Simulation summary

At the r2SCAN+SOC level, hole-type charge carriers in AgHg2AlS4 (I-42m) (remark: The undoped crystal's own electrons and holes change the coefficient by 10 μV/K or more up to 10¹⁹ per cm³ at 900 K, and the second set's often at heavier doping and lower temperature too. Those values, of which some even have their sign reversed, hang on the gap, and on giving electrons and holes the same relaxation time. r2SCAN usually makes a gap too narrow. HSE06 gives these bands a gap of 1.55 eV) shows a maximum PF/τ at 300 K of 27 ×10¹⁰ W/(m K² s), a maximum PF/τ at 600 K of 45 ×10¹⁰ W/(m K² s) and a maximum PF/τ at 900 K of 53 ×10¹⁰ W/(m K² s).